At the r2SCAN with HSE06 band edges level, a LaOs2/6H-SiC(0001) Schottky contact (remark: this method failed its lab check) shows an n-SBH of 0.40 eV and a p-SBH of 2.51 eV.
According to r2SCAN with HSE06 band edges, an Au5Sn/InGaAs2(001) Schottky contact (remark: this method failed its lab check) has an n-SBH of 0.09 eV and a p-SBH of 0.43 eV.
At the r2SCAN with HSE06 band edges level, PtTe2 on SiGe(001) (remark: this method failed its lab check) shows an n-SBH of 0.63 eV and a p-SBH of 0.40 eV.
According to r2SCAN+rVV10 with HSE06 band edges, InS(100) contacted by Ba3SnO(110) (remark: this method failed a lab check: a barrier's change between two metals on one substrate) has an n-SBH of 0.67 eV and a p-SBH of 1.22 eV.
At the r2SCAN+rVV10 with HSE06 band edges level, AlInP2(001) [zincblende (100)] contacted by ZrPtGe(100) (remark: this method failed a lab check: a barrier's change between two metals on one substrate) shows an n-SBH of 1.03 eV and a p-SBH of 1.15 eV.
At the r2SCAN+rVV10 with HSE06 band edges level, the 1L-InSe/TiC(100) interface (remark: this method failed a lab check: a barrier's change between two contacts, against spectra) shows an n-SBH of 0.51 eV and a p-SBH of 1.902 eV.
According to r2SCAN+rVV10 with HSE06 band edges, BaO-terminated cubic perovskite-structured BaTiO3(001) with a V(110) overlayer (remark: the interface didn't stay intact) has an n-SBH of -0.15 eV.
At the r2SCAN with HSE06 band edges level, an ErGa3/6H-SiC(0001) Schottky contact (remark: this method failed its lab check; 4f levels left out) shows an n-SBH of 1.76 eV and a p-SBH of 1.15 eV.
At the r2SCAN with HSE06 band edges level, a HfGa2/InAlAs2(001) Schottky contact (remark: this method failed its lab check) shows an n-SBH of 0.53 eV and a p-SBH of 0.83 eV.
According to r2SCAN+rVV10 with HSE06 band edges, cubic CdSe(110) contacted by Ti5Si3(10-10) (remark: this method failed a lab check: a barrier's change between two metals on one substrate) has an n-SBH of -0.33 eV and a p-SBH of 1.72 eV.
According to r2SCAN with HSE06 band edges, a NiSi2/Si(110) Schottky contact, with segregated Pt (remark: this method failed its lab check) has an n-SBH of 0.50 eV and a p-SBH of 0.62 eV.
At the r2SCAN with HSE06 band edges level, a Mo/Ge(111) Schottky contact (remark: this method failed a lab check: a barrier's change between two contacts on one III–V crystal; this method failed a lab check: a barrier's change between two nitrides or other such compounds on Si or Ge) shows an n-SBH of 0.59 eV and a p-SBH of 0.06 eV.
According to r2SCAN+rVV10 with HSE06 band edges, Im-3m K(100) on P-31m SrSb2O6(10-12) (remark: this method failed a lab check: a barrier's change between two metals on one substrate) has an n-SBH of 0.00 eV and a p-SBH of 4.85 eV.
At the r2SCAN with HSE06 band edges level, La on InGaAs2(001) (remark: this method failed a lab check: a barrier's change between two contacts on one III–V crystal; this method failed a lab check: a barrier's change between two nitrides or other such compounds on Si or Ge) shows an n-SBH of -0.40 eV and a p-SBH of 0.92 eV.
According to r2SCAN+rVV10 with HSE06 band edges, P63/mmc Ta4AlC3(0001) on Pmn21 Cu2MgSiS4(010) (remark: this method failed a lab check: a barrier's change between two metals on one substrate) has an n-SBH of 1.45 eV and a p-SBH of 1.66 eV.
At the r2SCAN with HSE06 band edges level, a Li/CdS(0001) Schottky contact (remark: this method failed a lab check: a barrier's change between two contacts on one III–V crystal; this method failed a lab check: a barrier's change between two nitrides or other such compounds on Si or Ge) shows an n-SBH of -0.29 eV and a p-SBH of 2.45 eV.